Task: estimate the DD-PBE0 on HSE06 geometries result for Ti on Hf's site next to Zr on Hf's site in monoclinic HfO2 (P21/c) (charge -1, spin 1/2, about C1 symmetry).
Answer: net spin on all the Hf atoms 0.02 electrons, net spin on all the O atoms 0.08 electrons, net spin on all the Ti atoms 0.90 electrons and net spin on all the Zr atoms 0.00 electrons